First-principles data

With r2SCAN+rVV10, we obtain for the (11-20) facet of Li(O₂)₄ (No. 166) (top layer half a layer of O, then LiO₄) a surface formation energy of 0.34 J/m^2.
With r2SCAN, we obtain for the (010) facet of Ba₃In₂(PO₄)₄ (No. 14) (top layer 2 O, then O) a surface formation energy of 0.76 J/m^2.
With r2SCAN, we obtain for the (110) facet of ZrPN₃ (No. 15) (top layer N, then Zr) a surface formation energy of 1.37 J/m^2.
Calculations on the (001) facet of Y₂BiO₂ (No. 139) (top layer half a layer of Bi, then Y) with r2SCAN yield a surface formation energy of 1.00 J/m^2.
With r2SCAN, we obtain for the (110) facet of UOsB₄ (No. 65) (top layer 2 B, then U) a surface formation energy of 2.78 J/m^2.
Calculations on the (100) facet of Cu₃In₃SiSe₈ (No. 81) (top layer half a layer of CuIn₂, then 2 Se) with r2SCAN+rVV10 yield a surface formation energy of 0.68 J/m^2.
With r2SCAN, we obtain for the (100) surface of Ru6ZnSi5 (Immm) (ending in Ru6ZnSi5 over Ru6ZnSi5) a surface formation energy of 1.96 J/m^2.
Calculations on the (010) surface of Ba3CoRu2O9 (Cmcm) (ending in half a plane of Ba2Co2 over O) with r2SCAN+U yield a surface formation energy of 0.92 J/m^2.
Calculations on the (103) surface of Rh2IrGa3 (P4/mmm) (ending in Rh2IrGa3 over Rh2IrGa3) with r2SCAN yield a surface formation energy of 1.31 J/m^2.
Calculations on the (0001) surface of V3S4 (P63/m) (ending in V3S4 over V3S4) with r2SCAN yield a surface formation energy of 0.87 J/m^2.
With r2SCAN, we obtain for the (103) surface of NdRu2Ge2 (I4/mmm) (ending in Ru over Ge) a surface formation energy of 1.53 J/m^2.
With r2SCAN, we obtain for the (100) facet of YAu₃Si₂ (No. 12) (top layer Si, then Au) a surface formation energy of 1.25 J/m^2.
Calculations on the (010) facet of monoclinic molybdenum dioxide (No. 14) (top layer O, then O and 2 Mo) with r2SCAN yield a surface formation energy of 1.68 J/m^2.
Calculations on the (11-20) facet of Chevrel phase CdMo₆S₈ (top layer S, then S) with r2SCAN yield a surface formation energy of 0.53 J/m^2.
Calculations on the (11-20) facet of Sc₄PdAgZn₂ (No. 166) (top layer Sc₄PdAgZn₂, then Sc₄PdAgZn₂) with r2SCAN yield a surface formation energy of 1.33 J/m^2.
Calculations on the (101) facet of BaIr₂B₂ (No. 139) (top layer B, then Ir) with r2SCAN yield a surface formation energy of 1.50 J/m^2.
Calculations on the (10-11) facet of Hf₆InN (No. 148) (top layer half a layer of In, then Hf) with r2SCAN yield a surface formation energy of 1.95 J/m^2.
With r2SCAN, we obtain for the (010) facet of Y₆RuRh₅ (No. 65) (top layer Y₂Rh₂, then Y₂RuRh) a surface formation energy of 1.45 J/m^2.
With r2SCAN, we obtain for the (20-5) facet of Gd₈Sn₃O₈ (No. 12) (top layer 2 O, then O) a surface formation energy of 0.88 J/m^2.
With r2SCAN, we obtain for the (100) facet of L10 CoNi (top layer half a layer of Co, then Ni) a surface formation energy of 2.66 J/m^2.
With r2SCAN, we obtain for the (001) surface of C54 TiGe2 (Fddd) (ending in TiGe2 over TiGe2) a surface formation energy of 1.65 J/m^2.
Calculations on the (101) surface of NdZnAsO (P4/nmm) (ending in As over ZnO) with r2SCAN yield a surface formation energy of 0.93 J/m^2.
With r2SCAN, we obtain for the (100) surface of BiMoO4 (Cmcm) (ending in BiMoO4 over BiMoO4) a surface formation energy of 0.85 J/m^2.
Calculations on the (001) facet of CaV₂O₄ (No. 14) (top layer Ca, then O) with r2SCAN+U yield a surface formation energy of 1.62 J/m^2.